Calculated properties

| compound | space group | case | theory | result |
|---|---|---|---|---|
| InGa6As5Sb2 | Imm2 | - | DFT-PBEsol | lowest zone-centre optic mode frequency (negative when imaginary) 32.09 cm-1 |
| CsAgCaTe2 | I-4m2, tetragonal | - | DFT-PBEsol | lowest zone-centre optic mode frequency (negative when imaginary) 43.00 cm-1; direction-averaged optical dielectric constant 5.890; mean long-wavelength refractive index 2.427; birefringence (n_e − n_o) -0.118 |
| CaZn2WO6 | R3, rhombohedral | - | r2SCAN+D3(BJ) | lowest zone-centre optic mode frequency (negative when imaginary) 76.16 cm-1; direction-averaged optical dielectric constant 4.506; mean long-wavelength refractive index 2.123; birefringence (n_e − n_o) -0.050 |
| NbPtSi2 | P4/nmm | - | HSE12s | lowest zone-centre optic mode frequency (negative when imaginary) 74.73 cm-1 |
| BaSm2O3 | P-3m1, trigonal | using the BaLa2O3 cell parameters | DFT-PBEsol | lowest zone-centre optic mode frequency (negative when imaginary) 67.26 cm-1 |
| YAgCuSi2 | I-4m2 | - | DFT-PBEsol | lowest zone-centre optic mode frequency (negative when imaginary) 117.0 cm-1; phonon resistivity ρ_ph perpendicular to c at T = 300 K 10.16 micro-ohm cm; phonon-limited resistivity along the c axis at 300 K 11.83 micro-ohm cm; electron-phonon coupling constant λ 0.180; mean free path l_e of conduction electrons at 300 K 19.47 nm |
| Ti2AuNi3Al2 | P-4m2, tetragonal | - | hybrid DFT (HSE06) | lowest zone-centre optic mode frequency (negative when imaginary) -59.09 cm-1 |
| Mg5ZnTe6 | P-31m, trigonal | -1% uniaxial deformation along [0001] | SG4 | lowest zone-centre optic mode frequency (negative when imaginary) 45.48 cm-1 |